Computed values

GW (G₀W₀@r2SCAN) predicts that C18H12ClN3O3 in #2 (at 8 GPa) has a theoretical band gap of 3.4 eV.
optPBE-vdW predicts that Mg2Hf2Pt4SbAs3 in C2 (-1.6% biaxial strain in the (001) plane) has a strain energy of 5.358 meV per atom and an average in-plane normal stress (+ tensile, − compressive) of -2.747 GPa.
HSE06 predicts that Ca3Fe2O6 in R-3c has a magnetization M of 0.5 μ_B/atom.
HSE06 gives Hf5In4Al in P4/mmm a formation energy from the elements of -0.3 eV atom⁻¹.